{"compound": "monoclinic HfO2", "space_group": "P2_1/c, #14", "system": "La_Hf, charge +1, spin 1, about C1 symmetry, nucleus: Hf with 7 O at 2.00 to 2.31 Å, 2.11 Å from the atom with the most spin", "method": "r2SCAN on HSE06 geometries", "remark": "a lower, rearranged state exists; the isotropic part lacks core polarization", "A_iso(¹⁷⁷Hf) [MHz]": -9.88, "¹⁷⁷Hf anisotropic hyperfine parameter b (A∥ = a + 2b) [MHz]": -0.55}